formula & symmetry & functional & incompressibility [GPa] \\
\hline
HfNb$_5$Mo$_6$ & P$\bar{3}$m1, no. 164 & DFT (PBEsol) & 222 \\
lead lutetium tantalate & R3, no. 146 & r2SCAN meta-GGA & 105 \\
ZrBr2 & P63/mmc & r²SCAN+D4 & 31 \\
Ca$_4$MgAl$_{10}$C$_{10}$ & R3m, no. 160 & r2SCAN meta-GGA & 133 \\